With scalar-relativistic r²SCAN, we obtain for an isolated pair of neutral Mg and Pb atoms (lowest electronic state found) an energy spacing of the two most stable electronic configurations identified at an interatomic distance of 0.8 Å of 0.56 eV, an energy spacing of the two most stable electronic configurations identified at an interatomic distance of 0.9 Å of 0.07 eV, an energy spacing of the two most stable electronic configurations identified at an interatomic distance of 1 Å of 0.59 eV, an energy spacing of the two most stable electronic configurations identified at an interatomic distance of 1.1 Å of 0.30 eV, an energy spacing of the two most stable electronic configurations identified at an interatomic distance of 1.2 Å of 0.06 eV and an energy spacing of the two most stable electronic configurations identified at an interatomic distance of 1.3 Å of 0.12 eV.

With scalar-relativistic r²SCAN, we obtain for an isolated neutral B–Zr atom pair (lowest-energy electronic state found) an energy spacing of the two most stable electronic configurations identified at an interatomic distance of 1 Å of 0.33 eV, an energy spacing of the two most stable electronic configurations identified at an interatomic distance of 1.1 Å of 0.17 eV, an energy spacing of the two most stable electronic configurations identified at an interatomic distance of 1.2 Å of 0.89 eV, an energy spacing of the two most stable electronic configurations identified at an interatomic distance of 1.6 Å of 0.74 eV and an energy spacing of the two most stable electronic configurations identified at an interatomic distance of 1.8 Å of 0.02 eV.

With scalar-relativistic r²SCAN, we obtain for an isolated neutral Co–Cu atom pair (lowest-energy electronic state found) an energy spacing of the two most stable electronic configurations identified at an interatomic distance of 0.25 Å of 0.16 eV, an energy spacing of the two most stable electronic configurations identified at an interatomic distance of 0.3 Å of 0.83 eV, an energy spacing of the two most stable electronic configurations identified at an interatomic distance of 0.4 Å of 0.12 eV, an energy spacing of the two most stable electronic configurations identified at an interatomic distance of 0.45 Å of 0.27 eV, an energy spacing of the two most stable electronic configurations identified at an interatomic distance of 0.5 Å of 0.09 eV and an energy spacing of the two most stable electronic configurations identified at an interatomic distance of 0.6 Å of 0.32 eV.

Calculations on an isolated pair of neutral Fe and Ni atoms (lowest electronic state found) with scalar-relativistic r²SCAN yield an energy spacing of the two most stable electronic configurations identified at an interatomic distance of 0.3 Å of 0.06 eV, an energy spacing of the two most stable electronic configurations identified at an interatomic distance of 0.35 Å of 0.56 eV, an energy spacing of the two most stable electronic configurations identified at an interatomic distance of 0.45 Å of 0.33 eV, an energy spacing of the two most stable electronic configurations identified at an interatomic distance of 0.5 Å of 0.25 eV, an energy spacing of the two most stable electronic configurations identified at an interatomic distance of 0.6 Å of 0.26 eV and an energy spacing of the two most stable electronic configurations identified at an interatomic distance of 0.7 Å of 0.60 eV.